When monoclinic HfZr6Ti5Fe2Se4 (space group No. 8) is calculated with HSEsol, the calculated bandgap is 0.00 eV.